DFT results

| formula | symmetry | system | method | remark | result | expt. |
|---|---|---|---|---|---|---|
| pyrite IrS2 | - | Sb_Ir defect, x_Sb = 12.5% | PBEsol | - | lattice parameter a 5.779 Å; doped-site bond distance d_avg, averaged over the 6 nearest neighbours 2.594 Å; change in average atomic volume 5.348 % | - |
| AlLiS2(11-20) | P3m1, trigonal | 9.4 Å thin film | PBEsol+D3 | doubtful: it includes the strain energy of another functional's geometry | surface formation energy 0.58 J/m^2 | - |
| ZnSiN2(11-20) | R3m, rhombohedral | 4.6 Å thin film | PBE | - | electron affinity χ 4.53 eV | - |
| Ge2SiN4 | R3m, rhombohedral | - | PBE | - | orientationally averaged electronic relative permittivity εr,∞ 6.155; orientationally averaged refractive index in the long-wavelength limit 2.481 | - |
| GaIn3Te4 | I-42m, tetragonal | Fe_Ga defect, 1 in every 4 substituted | r²SCAN | - | total magnetic moment per cell 5 μ_B; largest atomic spin magnetic moment 3.575 μ_B | - |
| Zn3MgF8 | Immm, orthorhombic | - | r²SCAN | - | lattice parameter a 6.216 Å; length of lattice vector b 6.619 Å; cell length c 6.629 Å | - |
| AlInSb2 | I-42d, tetragonal | Si_Sb defect, 1 in every 16 substituted | SevenNet-0 (machine-learned potential) | - | substitution energy E_sub 0.80 eV | - |
| Zr2N(100) | P4_2/mnm, tetragonal | 10.7 Å thin film | LDA | doubtful: it includes the strain energy of another functional's geometry | surface formation energy 2.89 J/m^2 | - |
| LaHg2 | P6/mmm | (11-20) surface, 7.5 Å film | PBEsol | - | calculated VBM–CBM gap 0.00 eV | - |
| rock-salt YSe | - | - | LDA | - | calculated VBM–CBM gap 0.00 eV | band gap = 0 eV (a metal, no gap) |
| SnMnCl6 | R3, rhombohedral | - | rev-vdW-DF2 | - | lattice parameter a 6.322 Å; cell length c 17.51 Å; density 3.175 g/cm3; average nearest-neighbor distance ⟨dNN⟩ 2.480 Å; average interlayer spacing 5.837 Å | - |
| La2Ni2I | P-6m2 | (11-20) surface, 8.1 Å film | PBEsol | - | vacuum work function 3.09 eV | - |
| InScN2 | R-3m, rhombohedral | Ti_In defect, +1.6% biaxial strain in the (0001) plane (cubic {111}), 25% Ti substitution | r²SCAN | doubtful: the moment doesn't fit the electron count, so bands are partly filled on this k-mesh | total magnetic moment per cell 0.856 μ_B; largest atomic spin magnetic moment 0.477 μ_B | - |
| orthorhombic OsB2 | Pmmn, orthorhombic | V_Os^0 defect, 24-atom supercell | WC | - | D(E) averaged from about 0.4 eV below to about 0.4 eV above EF 0.242 states/eV per atom | - |
| AuRb(110) | Pm-3m, cubic | 11.9 Å thin film | PBE | - | ionization energy 3.58 eV | - |
| In2Al5GaO12 | P1 | - | PBEsol | doubtful: it includes the strain energy of another functional's geometry | ΔHf -2.48 eV atom⁻¹ | - |
| sphalerite (ZnS) | - | (110) face, 17.1 Å thin film | HSE06@PBE | - | calculated VBM–CBM gap 3.53 eV | bulk ZnS (sphalerite, F-43m): band gap = 3.54 eV (298 K) |
| hexagonal La2O3 | P-3m1, trigonal | Cu_i^0 defect, La-rich case, periodic cell with 30 atoms | PBE | doubtful: it includes the strain energy of another functional's geometry | ΔEf 4.64 eV | - |
| fcc Ir | Fm-3m | - | LDA | - | D(E) averaged from about 0.4 eV below to about 0.4 eV above EF 0.938 states/eV per atom | - |
| Al4Sb3As | P-43m, cubic | - | HSE06 | - | calculated VBM–CBM gap 1.43 eV | - |
| Cu3O4 | Fd-3m | - | PBE+U | - | D(E) averaged from about 0.4 eV below to about 0.4 eV above EF 0.523 states/eV per atom; spin polarization near the Fermi level 44.80 %; largest atomic spin magnetic moment 0.858 μ_B | - |
| CrWS4 | P-6m2, hexagonal | V_S^0 defect (next to 3 Cr), 24-atom supercell | rVV10 | doubtful | mean radial displacement of the defect's first coordination shell (positive outward) 0.156 Å; maximum host-atom displacement Δr_max 0.290 Å | - |
| GeSb2SeTe3 | R3m, rhombohedral | Ge_i^0 defect, 28-atom supercell, referenced to the pure elements | rev-vdW-DF2 | - | ΔEf 1.64 eV | - |
| PtGe2 | Pnnm, orthorhombic | - | BLYP | - | D(E) averaged from about 0.2 eV below to about 0.2 eV above EF 0.378 states/eV per atom | - |